Computed values

RuO2 [#136], rutile-type, [110] uniaxial tension, all other stress components relaxed by DFT (r2SCAN) (remark: this method missed its lab check; run without spin, though a magnetic state lies lower at the highest stress; in r2SCAN an instability sets in before the peak) → ratio of theoretical strength to Young's modulus (σth/E) 0.061